DFT results

Ti3ZnAl3Si2 in P-62m / PET-OMat-S (machine-learned potential) / elastic stiffness coefficient c44 65.22 GPa / Voigt-Reuss-Hill Poisson ratio ν_VRH 0.313 / polycrystalline P-wave velocity 6.687 km s⁻¹ / transverse sound velocity v_t of the polycrystalline aggregate 3.488 km s⁻¹ / Debye temperature Θ_D from the average sound velocity 468.0 K
In2Ga2AlAs5 in I-4m2 / PET-OMat-S (machine-learned potential) / elastic stiffness coefficient c44 40.54 GPa / Voigt-Reuss-Hill Poisson ratio ν_VRH 0.264 / Vickers hardness (empirical model) 4.717 GPa / polycrystalline P-wave velocity 4.444 km s⁻¹ / transverse sound velocity v_t of the polycrystalline aggregate 2.518 km s⁻¹ / Debye temperature Θ_D from the average sound velocity 281.5 K
B2NP in P-4m2 / PET-OMAD-S (machine-learned potential) / elastic stiffness coefficient c44 232.8 GPa / Voigt-Reuss-Hill Poisson ratio ν_VRH 0.172 / Vickers hardness (empirical model) 29.71 GPa / polycrystalline P-wave velocity 12.38 km s⁻¹ / transverse sound velocity v_t of the polycrystalline aggregate 7.790 km s⁻¹ / Debye temperature Θ_D from the average sound velocity 1250 K
NiAuAgIn in I-4m2 / MACE-MPA-0 (machine-learned potential) / elastic stiffness coefficient c44 40.45 GPa / Voigt-Reuss-Hill Poisson ratio ν_VRH 0.391 / polycrystalline P-wave velocity 3.438 km s⁻¹ / transverse sound velocity v_t of the polycrystalline aggregate 1.455 km s⁻¹ / Debye temperature Θ_D from the average sound velocity 191.1 K
hexagonal ordered NbSe0.25S0.75 in No. 187 / PET-OMAD-S (machine-learned potential) / elastic stiffness coefficient c44 114.9 GPa / highest Γ-point phonon frequency of the simulation cell 353.9 1/cm / energy of mixing ΔE_mix (reference states: NbS and NbSe, both in space group P-6m2) 2.971 meV per atom / Voigt-Reuss-Hill Poisson ratio ν_VRH 0.307 / polycrystalline P-wave velocity 6.017 km s⁻¹ / transverse sound velocity v_t of the polycrystalline aggregate 3.176 km s⁻¹
BiInO2S in P4mm / SevenNet-l3i5 (machine-learned potential) / elastic stiffness coefficient c44 9.14 GPa / Voigt-Reuss-Hill Poisson ratio ν_VRH 0.371 / polycrystalline P-wave velocity 3.999 km s⁻¹ / transverse sound velocity v_t of the polycrystalline aggregate 1.813 km s⁻¹ / Debye temperature Θ_D from the average sound velocity 229.5 K
tetragonal Cd1 Sb2 in No. 96 / PET-OMAD-S+D3(BJ) (machine-learned potential) / elastic stiffness coefficient c44 11.73 GPa / Voigt-Reuss-Hill Poisson ratio ν_VRH 0.363 / polycrystalline P-wave velocity 3.124 km s⁻¹ / transverse sound velocity v_t of the polycrystalline aggregate 1.450 km s⁻¹ / Debye temperature Θ_D from the average sound velocity 150.7 K
tetragonal Ba2 Ca1 Sb2 Sr1 in No. 115 / DFT (PBEsol) / elastic stiffness coefficient c44 3.55 GPa / Voigt-Reuss-Hill Poisson ratio ν_VRH 0.362 / polycrystalline P-wave velocity 2.894 km s⁻¹ / transverse sound velocity v_t of the polycrystalline aggregate 1.347 km s⁻¹ / Debye temperature Θ_D from the average sound velocity 135.3 K